First-principles data

reaction Ru(C6H6)(chd)* → Ru(C6H6)* + chd* on Ru(10-15) precovered with 5.9 CO per nm², 1.69 nm² cell, chd: 1,3-cyclohexadiene
functional: r²SCAN+rVV10//rev-vdW-DF2
remark: the same calculation in rev-vdW-DF2 missed its lab check on clean surfaces' barriers; an adsorbate's ring lies on the surface, and has nearly left its metal; the barrier may be too high, as the path starts above the reactants' lowest state; DFT didn't follow the whole path
energy barrier for the surface reaction from the adsorbed initial state: 1.65 eV

reaction Rh(hfac)(CO)2* → Rh(CO)2* + hfac* on Rh(211) precovered with 5.6 CH3 per nm², 1.78 nm² cell, hfac: hexafluoroacetylacetonate
functional: RPBE//rev-vdW-DF2
remark: a lower path may have been missed; only an estimate, as no saddle converged; DFT didn't follow the whole path; the reactant is unbound in this method, so this means little
energy barrier for the surface reaction from the adsorbed initial state: 0.80 eV